Computed values

* the 180° domain wall on (21-30) in wurtzite Al0.917Sc0.083N, an IDB* with a kink every 2½ cells, whose step moves those kinks, one random arrangement of 216 sites: r2SCAN+rVV10 average bond length of Al in the domain interior 1.895 Å, average bond length of Sc in the domain interior 2.053 Å, average aluminum bond length at the domain wall 1.890 Å, average scandium bond length at the domain wall 2.050 Å
* the reaction PF3* → PF2* + F* on Rh(211): harmonic transition-state theory on rev-vdW-DF2 (remark: this method missed its lab check on barriers) log10 of the forward rate coefficient in s⁻¹ at 200 °C 5.9, log10 of the forward rate coefficient in s⁻¹ at 300 °C 7.0, log10 of the forward rate coefficient in s⁻¹ at 400 °C 7.9, log10(k<sub>rev</sub>/s⁻¹) at 300 °C, per site at unit coverages 5.7, log10 of the reactive sticking probability at 300 °C 0.0
* Ca<sub>5</sub>Au<sub>3</sub> in #140, r2SCAN-optimized geometry: r2SCAN + spin-orbit coupling + Boltzmann transport with a constant mean free path (remark: the same calculation in r2SCAN missed its lab check) apparent carrier density 1/(e·abs(⟨R<sub>H</sub>⟩)) at 295 K 1.32 ×10²² cm⁻³, ratio of Hall mobility to mean free path (in nm) at 295 K 1.50 cm² V⁻¹ s⁻¹
* amorphous 1:3:6 indium-gallium-zinc oxide, O atom (neighbours Ga at 1.83 Å (which has 4 O), Zn at 1.96 Å (4 O), In at 2.24 Å (6 O)), lower-energy rearrangement of defect-free quenched sample 4, with a broadening of 1 eV, photon energies calibrated to the peak measured for ZnO: r2SCAN with half a core hole (remark: not checked against measurements; a learned potential made the glass) oxygen K-edge photoabsorption cross section at peak 1 of 4 1.11 Mb, absolute height of the 2nd of 4 peaks in the oxygen K-edge absorption spectrum 1.10 Mb, O K-edge XANES peak cross-section (peak 3 of 4) 0.69 Mb, O K-edge XAS peak cross-section (peak 4 of 4) 0.58 Mb
* single gas-phase pair of neutral F and Xe atoms, lowest state found, E<sub>int</sub>/V<sub>nn</sub>, with V<sub>nn</sub> the nuclear repulsion energy: scalar-relativistic r2SCAN (remark: not checked against measurements) screening function of the repulsive pair potential at 0.5 Å 0.0679, screening function of the repulsive pair potential at 0.6 Å 0.0468, screening function of the repulsive pair potential at 0.7 Å 0.0336, screening function of the repulsive pair potential at 0.8 Å 0.0242, screening function of the repulsive pair potential at 0.9 Å 0.0169, screening function of the repulsive pair potential at 1 Å 0.0114
* the gas-phase dissociative electron attachment e⁻ + SnHF → SnF + H⁻: PBE0-D3(BJ)//ωB97X-D3(BJ) (remark: not checked against measurements) thermodynamic threshold energy at 0 K 1.87 eV
* low-density a-InGaZnO<sub>4</sub> model with ρ = 5.24 g·cm⁻³, O atom (bonded to 2 In and 1 Zn; 3.45 Å from the defect) at an O vacancy holding one H (charge -1; as H on metal; the missing O was bonded to 1 In, 1 Ga and 1 Zn; nearest metals In at 1.5 Å, Ga at 1.7 Å, Zn at 1.9 Å, Zn at 3.4 Å and Zn at 3.4 Å): DFT (r2SCAN) (remark: not checked against measurements; a learned potential made the glass; metals trap two of the electrons, and in HSE06 such forms are almost never as stable as charge +1; without the cell's charged background, about 0.2 eV higher per unit of positive charge; with the core hole its sign may differ) O 1s BE shift (initial state only) vs. mean O BE of the defect-free film -0.46 eV, initial-state O 1s core-level shift (CLS) from the same atom's binding energy in the pristine structure -0.26 eV
* amorphous Al<sub>2</sub>O<sub>3</sub> surface with an OH density of 7.2 nm⁻², bis(ethylcyclopentadienyl)ruthenium adsorbed on a full inhibitor layer of (dimethylamino)trimethylsilane (bound by SiMe3(NMe2) + H* → SiC3H9* + C2H7N; 2.7 per nm²), less one molecule per cell,, in-plane cell area 1.11 nm²: r2SCAN+rVV10 (remark: not checked against measurements; one patch of a glass that a learned potential made; the slab has a lower form) adsorption energy of the intact molecule, negative when bound -0.92 eV